[DD-PBE0 on HSE06 geometries] alpha-Al2O3 (space group R-3c), Rh on Al's site, charge -2, spin 1, about C3 symmetry, nucleus: Al with 6 O at 1.78 to 2.00 Å, 3.59 Å from the atom with the most spin, mean of 3 alike (remark: the isotropic part lacks core polarization): ²⁷Al isotropic hyperfine coupling constant = 1.09 MHz, b(²⁷Al) = (A_∥ − A_iso)/2 = 0.40 MHz
[PBEsol on HSE06 geometries] wurtzite AlN, Mo_Al, charge 0, spin 1/2, about Cs symmetry, nucleus: Al with 4 N at 1.87 to 1.91 Å, 3.3 Å from the atom with the most spin, mean of 2 alike (remark: the ground state is unsure; the isotropic part lacks core polarization): ²⁷Al isotropic hyperfine coupling constant = 8.20 MHz, b(²⁷Al) = (A_∥ − A_iso)/2 = 1.04 MHz